detailed balance with unit sticking on RPBE//rev-vdW-DF2 predicts that MoOF4 adsorbed on Mo(321) (remark: the same calculation in rev-vdW-DF2 missed its lab check on binding energies; some starts fell apart, so it may be short-lived) has a log10 of the rate constant for desorption in s⁻¹ at 200 °C of -11.0, a log10 of the rate constant for desorption in s⁻¹ at 300 °C of -6.1 and a log10 of the rate constant for desorption in s⁻¹ at 400 °C of -2.6.
detailed balance with unit sticking on optB88-vdW//rev-vdW-DF2 predicts that SiH3Cl(ads) on the mixed Mo–Si termination of tetragonal MoSi2(110) (remark: the same calculation in rev-vdW-DF2 missed its lab check on binding energies) has a log10 of the rate constant for desorption in s⁻¹ at 200 °C of 0.6, a log10 of the rate constant for desorption in s⁻¹ at 300 °C of 3.3 and a log10 of the rate constant for desorption in s⁻¹ at 400 °C of 5.2.
detailed balance with unit sticking on optB88-vdW//rev-vdW-DF2 gives the CH3C(CH3)C(CH3)CH3/Ru(0001) adsorption system (remark: the same calculation in rev-vdW-DF2 missed its lab check on binding energies) a log10 of the rate constant for desorption in s⁻¹ at 200 °C of 6.2, a log10 of the rate constant for desorption in s⁻¹ at 300 °C of 8.3 and a log10 of the rate constant for desorption in s⁻¹ at 400 °C of 9.8.